{"compound": "Rb4MnAs2S8", "space_group": "P-1", "method": "r2SCAN+rVV10", "zz component of the Mn electric-field-gradient tensor in its principal axis system [×10²¹ V/m²]": 1.70, "Mn quadrupolar asymmetry parameter ηQ": 0.50, "absolute value of the nuclear quadrupole coupling constant of manganese [MHz]": 13.5, "highest Mn NQR frequency [MHz]": 3.89}
{"compound": "Ti5AuAl2", "space_group": "I4/mmm", "method": "DFT (r2SCAN)", "zz component of the Al electric-field-gradient tensor in its principal axis system [×10²¹ V/m²]": -2.26, "Al quadrupolar asymmetry parameter ηQ": 0.00, "absolute value of the nuclear quadrupole coupling constant of aluminum [MHz]": 7.99, "highest Al NQR frequency [MHz]": 2.40}
{"compound": "Y2PdAl3", "space_group": "P63/mmc", "method": "DFT (r2SCAN)", "zz component of the Y electric-field-gradient tensor in its principal axis system [×10²¹ V/m²]": 3.27, "Y quadrupolar asymmetry parameter ηQ": 0.00, "zz component of the Pd electric-field-gradient tensor in its principal axis system [×10²¹ V/m²]": 0.69, "Pd quadrupolar asymmetry parameter ηQ": 0.00, "absolute value of the nuclear quadrupole coupling constant of palladium [MHz]": 11.0, "highest Pd NQR frequency [MHz]": 3.30}
{"compound": "RhZnIn2", "space_group": "P63/mmc", "method": "DFT (r2SCAN)", "zz component of the Rh electric-field-gradient tensor in its principal axis system [×10²¹ V/m²]": 1.74, "Rh quadrupolar asymmetry parameter ηQ": 0.00, "zz component of the Zn electric-field-gradient tensor in its principal axis system [×10²¹ V/m²]": 9.82, "Zn quadrupolar asymmetry parameter ηQ": 0.00, "absolute value of the nuclear quadrupole coupling constant of zinc [MHz]": 29.0, "highest Zn NQR frequency [MHz]": 8.69}
{"compound": "plutonium disilicide", "space_group": "P6/mmm", "method": "DFT (r2SCAN)", "zz component of the Si electric-field-gradient tensor in its principal axis system [×10²¹ V/m²]": -2.05, "Si quadrupolar asymmetry parameter ηQ": 0.10}
{"compound": "Sc2Au3", "space_group": "I4/mmm", "method": "DFT (r2SCAN)", "zz component of the Sc electric-field-gradient tensor in its principal axis system [×10²¹ V/m²]": 0.26, "Sc quadrupolar asymmetry parameter ηQ": 0.00, "absolute value of the nuclear quadrupole coupling constant of scandium [MHz]": 1.39, "highest Sc NQR frequency [MHz]": 0.297}
{"compound": "Ta3CS3", "space_group": "P21/m", "method": "DFT (r2SCAN)", "zz component of the C electric-field-gradient tensor in its principal axis system [×10²¹ V/m²]": 0.39, "C quadrupolar asymmetry parameter ηQ": 0.45}
{"compound": "Au2P2S6", "space_group": "C2/m", "method": "r2SCAN+rVV10", "zz component of the P electric-field-gradient tensor in its principal axis system [×10²¹ V/m²]": 2.72, "P quadrupolar asymmetry parameter ηQ": 0.23}
{"compound": "Ca3Zn2Ga", "space_group": "P4/mmm", "method": "DFT (r2SCAN)", "zz component of the Zn electric-field-gradient tensor in its principal axis system [×10²¹ V/m²]": 1.15, "Zn quadrupolar asymmetry parameter ηQ": 0.00, "absolute value of the nuclear quadrupole coupling constant of zinc [MHz]": 3.38, "highest Zn NQR frequency [MHz]": 1.01, "zz component of the Ga electric-field-gradient tensor in its principal axis system [×10²¹ V/m²]": -2.80, "Ga quadrupolar asymmetry parameter ηQ": 0.00}
{"compound": "Mg2FeB6", "space_group": "Pbam", "method": "DFT (r2SCAN)", "zz component of the Fe electric-field-gradient tensor in its principal axis system [×10²¹ V/m²]": 3.52, "Fe quadrupolar asymmetry parameter ηQ": 0.30}
{"compound": "Hf2NiSi", "space_group": "P21/m", "method": "DFT (r2SCAN)", "zz component of the Ni electric-field-gradient tensor in its principal axis system [×10²¹ V/m²]": -1.16, "Ni quadrupolar asymmetry parameter ηQ": 0.72, "absolute value of the nuclear quadrupole coupling constant of nickel [MHz]": 4.56, "highest Ni NQR frequency [MHz]": 2.47, "zz component of the Si electric-field-gradient tensor in its principal axis system [×10²¹ V/m²]": -0.65, "Si quadrupolar asymmetry parameter ηQ": 0.11}
{"compound": "CaPdGa2Si", "space_group": "Cmcm", "method": "DFT (r2SCAN)", "zz component of the Ca electric-field-gradient tensor in its principal axis system [×10²¹ V/m²]": -1.56, "Ca quadrupolar asymmetry parameter ηQ": 0.02, "absolute value of the nuclear quadrupole coupling constant of calcium [MHz]": 1.54, "highest Ca NQR frequency [MHz]": 0.331, "zz component of the Pd electric-field-gradient tensor in its principal axis system [×10²¹ V/m²]": 5.92, "Pd quadrupolar asymmetry parameter ηQ": 0.24}
{"compound": "VMo4", "space_group": "R-3m", "method": "DFT (r2SCAN)", "zz component of the V electric-field-gradient tensor in its principal axis system [×10²¹ V/m²]": 0.19, "V quadrupolar asymmetry parameter ηQ": 0.00, "absolute value of the nuclear quadrupole coupling constant of vanadium [MHz]": 0.244, "highest V NQR frequency [MHz]": 0.052}
{"compound": "NaMn5Br12", "space_group": "C2/m", "method": "r2SCAN+U+rVV10", "zz component of the Na electric-field-gradient tensor in its principal axis system [×10²¹ V/m²]": 0.28, "Na quadrupolar asymmetry parameter ηQ": 0.69, "absolute value of the nuclear quadrupole coupling constant of sodium [MHz]": 0.708, "highest Na NQR frequency [MHz]": 0.380}
{"compound": "Fr2CdBr2Cl2", "space_group": "I4/mmm", "method": "r2SCAN+rVV10", "zz component of the Fr electric-field-gradient tensor in its principal axis system [×10²¹ V/m²]": 2.32, "Fr quadrupolar asymmetry parameter ηQ": 0.00, "zz component of the Cd electric-field-gradient tensor in its principal axis system [×10²¹ V/m²]": -4.86, "Cd quadrupolar asymmetry parameter ηQ": 0.00, "zz component of the Br electric-field-gradient tensor in its principal axis system [×10²¹ V/m²]": 17.5, "Br quadrupolar asymmetry parameter ηQ": 0.00}
{"compound": "Nb2OF8", "space_group": "P2/c", "method": "r2SCAN+rVV10", "zz component of the O electric-field-gradient tensor in its principal axis system [×10²¹ V/m²]": -1.21, "O quadrupolar asymmetry parameter ηQ": 0.90, "absolute value of the nuclear quadrupole coupling constant of oxygen [MHz]": 0.747, "highest O NQR frequency [MHz]": 0.201}
{"compound": "TiFe2Co3", "space_group": "Cmmm", "method": "DFT (r2SCAN)", "zz component of the Ti electric-field-gradient tensor in its principal axis system [×10²¹ V/m²]": 0.42, "Ti quadrupolar asymmetry parameter ηQ": 0.18, "absolute value of the nuclear quadrupole coupling constant of titanium [MHz]": 2.51, "highest Ti NQR frequency [MHz]": 0.536}
{"compound": "Sc3HfNi8", "space_group": "R3m", "method": "DFT (r2SCAN)", "zz component of the Hf electric-field-gradient tensor in its principal axis system [×10²¹ V/m²]": 0.89, "Hf quadrupolar asymmetry parameter ηQ": 0.00, "absolute value of the nuclear quadrupole coupling constant of hafnium [MHz]": 72.7, "highest Hf NQR frequency [MHz]": 15.6}
{"compound": "Cr2HfS4", "space_group": "C2/m", "method": "DFT (r2SCAN)", "zz component of the Cr electric-field-gradient tensor in its principal axis system [×10²¹ V/m²]": -0.76, "Cr quadrupolar asymmetry parameter ηQ": 0.32, "absolute value of the nuclear quadrupole coupling constant of chromium [MHz]": 2.75, "highest Cr NQR frequency [MHz]": 1.40, "zz component of the Hf electric-field-gradient tensor in its principal axis system [×10²¹ V/m²]": -9.16, "Hf quadrupolar asymmetry parameter ηQ": 0.42}
{"compound": "TlSr2Cu2AmO7", "space_group": "Pmm2", "method": "r2SCAN+U", "zz component of the Tl electric-field-gradient tensor in its principal axis system [×10²¹ V/m²]": -44.6, "Tl quadrupolar asymmetry parameter ηQ": 0.46, "zz component of the Sr electric-field-gradient tensor in its principal axis system [×10²¹ V/m²]": -3.82, "Sr quadrupolar asymmetry parameter ηQ": 0.05, "absolute value of the nuclear quadrupole coupling constant of strontium [MHz]": 28.2, "highest Sr NQR frequency [MHz]": 4.69}
{"compound": "AgGa5Te8", "space_group": "C2", "method": "r2SCAN+rVV10", "zz component of the Ag electric-field-gradient tensor in its principal axis system [×10²¹ V/m²]": 1.26, "Ag quadrupolar asymmetry parameter ηQ": 0.44}
{"compound": "C8H8ClNO6", "space_group": "P-1", "method": "r2SCAN+rVV10", "zz component of the N electric-field-gradient tensor in its principal axis system [×10²¹ V/m²]": 1.79, "N quadrupolar asymmetry parameter ηQ": 0.73, "absolute value of the nuclear quadrupole coupling constant of nitrogen [MHz]": 0.884, "highest N NQR frequency [MHz]": 0.825, "zz component of the Cl electric-field-gradient tensor in its principal axis system [×10²¹ V/m²]": 0.49, "Cl quadrupolar asymmetry parameter ηQ": 0.95}
{"compound": "CaYCuS3", "space_group": "Pnma", "method": "DFT (r2SCAN)", "zz component of the Cu electric-field-gradient tensor in its principal axis system [×10²¹ V/m²]": 0.57, "Cu quadrupolar asymmetry parameter ηQ": 0.14, "absolute value of the nuclear quadrupole coupling constant of copper [MHz]": 3.02, "highest Cu NQR frequency [MHz]": 1.52}
{"compound": "Cs2HAsO4·2H2O", "space_group": "P21/c", "method": "DFT (r2SCAN)", "zz component of the As electric-field-gradient tensor in its principal axis system [×10²¹ V/m²]": 10.2, "As quadrupolar asymmetry parameter ηQ": 0.07, "absolute value of the nuclear quadrupole coupling constant of arsenic [MHz]": 76.5, "highest As NQR frequency [MHz]": 38.3}
{"compound": "V2MnCoIr2Ga2", "space_group": "P-4m2", "method": "DFT (r2SCAN)", "zz component of the Ga electric-field-gradient tensor in its principal axis system [×10²¹ V/m²]": -1.31, "Ga quadrupolar asymmetry parameter ηQ": 0.54, "absolute value of the nuclear quadrupole coupling constant of gallium [MHz]": 5.40, "highest Ga NQR frequency [MHz]": 2.83}
{"compound": "Ag7SeS2F2", "space_group": "Imm2", "method": "DFT (r2SCAN)", "zz component of the F electric-field-gradient tensor in its principal axis system [×10²¹ V/m²]": -1.39, "F quadrupolar asymmetry parameter ηQ": 0.29}
{"compound": "Pd8As2Se", "space_group": "C2/m", "method": "DFT (r2SCAN)", "zz component of the As electric-field-gradient tensor in its principal axis system [×10²¹ V/m²]": 2.90, "As quadrupolar asymmetry parameter ηQ": 0.89, "absolute value of the nuclear quadrupole coupling constant of arsenic [MHz]": 21.8, "highest As NQR frequency [MHz]": 12.3, "zz component of the Se electric-field-gradient tensor in its principal axis system [×10²¹ V/m²]": 2.13, "Se quadrupolar asymmetry parameter ηQ": 0.32}
{"compound": "MgVRu2", "space_group": "P4/mmm", "method": "DFT (r2SCAN)", "zz component of the Mg electric-field-gradient tensor in its principal axis system [×10²¹ V/m²]": 0.31, "Mg quadrupolar asymmetry parameter ηQ": 0.00, "absolute value of the nuclear quadrupole coupling constant of magnesium [MHz]": 1.51, "highest Mg NQR frequency [MHz]": 0.454, "zz component of the V electric-field-gradient tensor in its principal axis system [×10²¹ V/m²]": 1.14, "V quadrupolar asymmetry parameter ηQ": 0.00}
{"compound": "Y2CrTiO6", "space_group": "P21/c", "method": "r2SCAN+U", "zz component of the Y electric-field-gradient tensor in its principal axis system [×10²¹ V/m²]": -7.23, "Y quadrupolar asymmetry parameter ηQ": 0.30, "zz component of the Cr electric-field-gradient tensor in its principal axis system [×10²¹ V/m²]": 1.14, "Cr quadrupolar asymmetry parameter ηQ": 0.67, "absolute value of the nuclear quadrupole coupling constant of chromium [MHz]": 4.15, "highest Cr NQR frequency [MHz]": 2.22}
{"compound": "TiMo2GaC2", "space_group": "P63/mmc", "method": "DFT (r2SCAN)", "zz component of the Ti electric-field-gradient tensor in its principal axis system [×10²¹ V/m²]": 1.05, "Ti quadrupolar asymmetry parameter ηQ": 0.00, "absolute value of the nuclear quadrupole coupling constant of titanium [MHz]": 6.25, "highest Ti NQR frequency [MHz]": 1.34, "zz component of the Mo electric-field-gradient tensor in its principal axis system [×10²¹ V/m²]": 1.89, "Mo quadrupolar asymmetry parameter ηQ": 0.00}
{"compound": "Tl4CdV5O15Cl", "space_group": "P4", "method": "DFT (r2SCAN)", "zz component of the Tl electric-field-gradient tensor in its principal axis system [×10²¹ V/m²]": -8.27, "Tl quadrupolar asymmetry parameter ηQ": 0.41, "zz component of the Cd electric-field-gradient tensor in its principal axis system [×10²¹ V/m²]": 9.11, "Cd quadrupolar asymmetry parameter ηQ": 0.00, "zz component of the Cl electric-field-gradient tensor in its principal axis system [×10²¹ V/m²]": 7.58, "Cl quadrupolar asymmetry parameter ηQ": 0.00}
{"compound": "Rh5ZnB2", "space_group": "Immm", "method": "DFT (r2SCAN)", "zz component of the Zn electric-field-gradient tensor in its principal axis system [×10²¹ V/m²]": 2.72, "Zn quadrupolar asymmetry parameter ηQ": 0.25, "absolute value of the nuclear quadrupole coupling constant of zinc [MHz]": 8.02, "highest Zn NQR frequency [MHz]": 2.38, "zz component of the B electric-field-gradient tensor in its principal axis system [×10²¹ V/m²]": -0.44, "B quadrupolar asymmetry parameter ηQ": 0.14}